{"compound": "hydroxylated α-cristobalite SiO2(101) (single silanols, 4.9 OH/nm²)", "system": "band of the symmetric C-H stretch of CH3 bonded to In (2 modes per cell) at the reacting site after the step O-H* + InMe3 → O-InMe2* + CH4, cell area 1.6 nm²", "method": "rev-vdW-DF2", "remark": "not checked against measurements; the product may have lower forms", "IR band intensity per simulation cell (electric field along the surface normal) [km/mol]": 2.7}
{"compound": "gas-phase dissociation PH2(iPr)⁺ → PH2 + iPr⁺", "method": "ωB97M-V//ωB97X-D3(BJ)", "remark": "not checked against measurements", "D(0 K) [eV]": 1.39}
{"compound": "Mg–Mn pair (neutral atoms, isolated)", "system": "best candidate found for the electronic ground state", "method": "scalar-relativistic r²SCAN", "highest occupied one-electron energy level at an internuclear separation of 1.6 Å [eV]": -3.36, "highest occupied one-electron energy level at an internuclear separation of 1.8 Å [eV]": -3.77, "highest occupied one-electron energy level at an internuclear separation of 2 Å [eV]": -3.71, "highest occupied one-electron energy level at an internuclear separation of 2.2 Å [eV]": -3.31, "highest occupied one-electron energy level at an internuclear separation of 2.4 Å [eV]": -3.03, "highest occupied one-electron energy level at an internuclear separation of 2.6 Å [eV]": -3.51}
{"compound": "alpha-Al2O3", "space_group": "R-3c, no. 167", "system": "Al vacancy neighboring O-site F, charge -1, spin 1/2, about C1 symmetry, nucleus: Al with 6 O at 1.82 to 2.01 Å, 1.87 Å from the atom with the most spin", "method": "r²SCAN on HSE06 geometries", "remark": "the isotropic part lacks core polarization", "isotropic hyperfine parameter a for ²⁷Al [MHz]": -18.9, "axial part b of the aluminum-27 hyperfine interaction (A∥ = A_iso + 2b) [MHz]": 1.00}
{"compound": "clean tungsten (110) surface", "system": "H2O adsorbed on a full inhibitor layer of hexanethiol (bound by HexSH → C6H13S* + ½ H2; 6.1 per nm²), 1.48 nm² supercell", "method": "r²SCAN+rVV10", "remark": "includes a rearrangement of the surface; the reference surface relaxed to a lower form", "closest O···W contact, O of the molecule to W of the surface [angstrom]": 2.35, "closest H···S contact, H of the molecule to S of the surface [angstrom]": 2.35, "Bader net charge of the adsorbate [e]": -0.04}
{"compound": "a shorted capacitor of monoclinic (P21/c) ZrO2 (001) between Si-ended CoSi2(001) electrodes", "system": "8 cation planes thick, clamped to the polar phase's lattice, twofold axis a along the polar phase's long axis, fluorite-type CoSi2 strained to fit the film, abrupt single-domain model", "method": "LDA on r²SCAN+rVV10 geometries", "remark": "the same calculation in HSE06 missed its lab check", "average electron Schottky barrier of the top and bottom interfaces [eV]": 0.43, "p-type SBH (average of both contacts) [eV]": 3.22}
{"compound": "a-InGaZnO4 obtained at a quenching rate of 270 K ps⁻¹", "system": "In atom (bonded to 6 O; to 5 O without the defect; 2.81 Å from the defect) at interstitial H (charge -1; as a hydroxyl; nearest metals In at 2.5 Å, In at 2.5 Å, In at 2.8 Å, Zn at 2.8 Å and In at 3.0 Å)", "method": "r²SCAN", "remark": "not checked against measurements; a learned potential made the glass; metals trap two of the electrons, and in HSE06 such forms are almost never as stable as charge +1; without the cell's charged background, about 0.2 eV higher per unit of positive charge; with the core hole its sign may differ", "initial-state In 1s core-level binding energy shift relative to the In average in the defect-free film [eV]": -0.02, "In 1s binding energy shift without final-state effects, relative to the same atom in the absence of the defect [eV]": -0.04}
{"compound": "Si–Si bond-breaking reaction between OH⁻ and Si(GeH3)(SiH3)(OH)-SiH3, a cluster model for SiGe, in water", "system": "associative pathway, 3 additional explicit waters, etchant concentration 1 mol/L", "method": "ωB97M-V/C-PCM//B3LYP-D4", "remark": "this method missed its lab check", "largest free energy barrier at 25 °C measured from the reactants or any preceding minimum [kJ/mol]": 47.7, "log10(k_Eyring/s⁻¹) per bond at 25 °C with 1 mol/L etchant": 4.4}
{"compound": "the reaction CH3OH* → CH2OH* + H* on Mo(110) precovered with 2.7 CH2CHCH2 per nm²", "system": "1.12 nm² cell", "method": "harmonic transition-state theory on optB88-vdW//rev-vdW-DF2", "remark": "the same calculation in rev-vdW-DF2 missed its lab check on clean surfaces' barriers", "log₁₀ of the forward rate constant k_f (s⁻¹) at 200 °C": 5.1, "log₁₀ of the forward rate constant k_f (s⁻¹) at 300 °C": 6.4, "log₁₀ of the forward rate constant k_f (s⁻¹) at 400 °C": 7.4, "log10 of the reverse reaction rate per site in s⁻¹ at unit coverages and 300 °C": 3.3}
{"compound": "bare Rh(111)", "system": "S atom (bonded to 3 Rh of the surface) of reacted H2S (split into S (on Rh) and 2 × H (on Rh)), coverage 1.01 per nm²", "method": "RPBE ΔSCF on r²SCAN+rVV10 geometries", "remark": "not checked against measurements; other products may be lower", "XPS chemical shift of S 2p3/2 vs. S bonded to 2 H in H2S(g) (adsorbate-free surface work function added) [eV]": -3.49}
{"compound": "ordered Hf0.5Zr0.5O2", "space_group": "P21, no. 4", "system": "Mg at an interstitial site, chemically ordered alloy", "method": "HSE", "remark": "a lower state may be missing; a charge may not be stable; this method missed its lab check on levels", "zero-phonon line energy E_ZPL for capture of a hole by the defect with charge +1 [eV]": 4.80, "reorganisation energy λ for hole capture by a centre of charge +1 [eV]": 1.03, "emission maximum assuming radiative hole capture by a center of charge +1 [eV]": 3.77, "emission FWHM at 300 K for hole capture in charge state +1 [eV]": 0.65}
{"compound": "perovskite CaHfO3", "system": "(111) film at -2% biaxial strain, space group P21/c", "method": "LDA", "remark": "not checked against measurements", "deformation energy vs. the unstressed lattice [meV per formula unit]": 37.1, "mean of the two in-plane principal stresses (tension taken as positive) [GPa]": -5.1}